| Formula | Space group | System | Theory | Computed widest gap near the Fermi level [eV] | Computed gap between filled and empty levels [eV] | measured |
|---|---|---|---|---|---|---|
| Mg4ZrSnO8 | P2/m, #10 | substitutional bismuth impurity at the magnesium site (BiMg) (site 2 of 2), Bi doping level: 12.5% | SCAN | 3.093 | 0.000 | - |
| chalcopyrite zinc germanium arsenide | I-42d, #122 | neutral zinc vacancy defect (VZn), calculated in a cell of 32 atoms | r²SCAN | 0.650 | 0.000 | undoped ZnGeAs2 (I-42d): band gap 1.15 eV |
| CdZn4SSe4 | Cm, #8 | - | PBE0@PBE | 2.546 | 2.546 | - |
| Al3P2As | P1 | neutral Al interstitial, 24-atom cell | HSE06+D3(BJ) | 0.982 | 0.000 | - |
| PbCdS2 | Pmn2_1, #31 | substitutional bismuth impurity at the lead site (BiPb), Bi doping level: 25% | revPBE | 0.816 | 0.000 | - |
| Ba4Nb2O9 | P63/m | - | HSE03 | 4.890 | 4.890 | - |
| GeSi2N4 | Imma, #74 | - | TPSS | 2.012 | 2.012 | - |
| Hg4TiGeSe8 | C2, #5 | neutral mercury vacancy defect (VHg) (site 2 of 3), calculated in a cell of 28 atoms | HSE03 | 1.231 | 1.231 | - |
| zinc silicon nitride | R3m, #160 | ε_biaxial = -1.2%, strain plane (0001) in the ordered-cell basis | LAK | 1.493 | 1.493 | - |
| wurtzite cadmium selenide | P6_3mc, #186 | - | HSE06 | 1.489 | 1.489 | band gap 1.7 eV (hexagonal) |
| BaSrIn2O5 | Cc, #9 | neutral barium-on-strontium antisite (BaSr), calculated in a cell of 36 atoms | GGA-PBE | 1.049 | 1.049 | - |
| Li2TiF6 | P42/mnm | Bi substituting for Ti, 1 in 4 | GGA-PBE | 2.382 | 0.089 | - |